Calculated properties

Compound & Symmetry & Theory & Volume [Å³/atom] \\
\hline
CoAu$_{2}$Te$_{5}$ & P$\bar{1}$ & r2SCAN+rVV10 & 26.1 \\
SrVO$_{3}$F & P2$_{1}$/m & r2SCAN meta-GGA & 15.1 \\
PdZrO3 & P-1 & r2SCAN meta-GGA & 13.6 \\
InTi$_{3}$N$_{3}$ & P6$_{3}$/mmc & r2SCAN meta-GGA & 11.3 \\